DFT results

Q: What does r2SCAN give for the (10-11) surface of AgMo6Se8 (space group R-3)?
A: The E_surf is 0.3 J m⁻².

Task: estimate the r2SCAN result for CsGaSe2-mC16 (space group C2/c).
Answer: ε∞ (r2SCAN) 4.17

Task: estimate the the study of adsorption in HSE06+D4 (starting from r2SCAN's structures) result for the (110) surface plane of Mg₆Ni (space group Cmcm).
Answer: HSE06-D4 Ead of Cl -2.13 eV, HSE06-D4 adsorption energy of OH -1.78 eV and E_ads(Cl) − E_ads(OH) (HSE06+D4) -0.352 eV

Task: estimate the a learned potential, on slabs that it relaxed and DFT didn't result for PdTe (palladium monotelluride) (space group P4₂/m) (face: (0 0 1)).
Answer: area-weighted surface energy of the Wulff shape (MLIP-relaxed slabs, no DFT relaxation) 0.76 J m⁻², percentage area of the dominant form in the equilibrium habit, from slabs optimised with a machine-learned interatomic potential and not DFT 28 %, flatness of the Wulff construction from slabs optimized with a machine-learned interatomic potential and not with DFT 1.01, Wulff shape elongation (MLIP-relaxed slabs, no DFT relaxation) 1, equilibrium morphology sphericity (slabs optimised by ML potential, not by DFT) 0.97 and area fraction of {001} facets in the Wulff shape (MLIP-relaxed slabs, no DFT relaxation) 9 %

Task: estimate the r2SCAN+rVV10 result for V₃Te₂ (space group I4/mmm).
Answer: average volume per atom 20 A^3/atom

Q: What does HSE06 give for NbBrCl₄ (space group P1̄)?
A: The computed minimum vertical gap between the valence and conduction bands is 2.96 eV.

Task: estimate the r2SCAN result for NiOsSb4 (space group P2/m).
Answer: density 9.41 g/cm³, decomposition energy (negative if stable) 49 meV/atom, atomisation energy per atom 3.92 eV per atom and DOS(EF) 0.22 per eV per atom

Q: What does r2SCAN+rVV10 give for Ag₂CdGeTe₂Se₂ (space group C2)?
A: The density is 5.91 g/cm³, the decomposition energy (negative if stable) is 33 meV/atom and the atomisation energy per atom is 3.00 eV per atom.

Q: What does r2SCAN+rVV10 give for MgCd₃Se₄ (space group I4̄2m)?
A: The computed energy band gap is 1.6 eV.

Task: estimate the r2SCAN result for LiCu₂O₂ (space group Pnma).
Answer: density 5.51 g/cm³, decomposition energy (negative if stable) -15 meV/atom and atomisation energy per atom 4.11 eV per atom

Task: estimate the LDA result for MgZrN₂ (space group I4₁/amd).
Answer: computed minimum vertical gap between the valence and conduction bands 0.45 eV

Task: estimate the r2SCAN result for Hf₂TcIr (space group Fm3̄m).
Answer: magnetization M 0.0 Bohr magnetons per atom